First-principles data

[LAK with a full core hole on r²SCAN geometries] amorphous oxide with a metal composition of In:Ga:Zn = 1:1:2, O atom (neighbours Zn at 1.90 Å (which has 4 O), Zn at 1.92 Å (4 O), Zn at 1.97 Å (4 O), Zn at 2.05 Å (4 O)), defect-free, quenched sample 5, 1 eV broadening, energy scale calibrated to ZnO's measured peak (remark: such values missed their lab check; a learned potential made the glass): O K-edge onset energy (σ = 0.25 Mb) = 532.19 eV, O K-edge XAS intensity-weighted average energy (IWAE, 528–548 eV) = 538.79 eV, O K-edge XANES peak energy (peak 1 of 3) = 534.4 eV, E_peak (O K-edge XAS, 2nd of 3 peaks) = 536.3 eV, photon energy at the 3rd of 3 O K-edge absorption maxima = 545.4 eV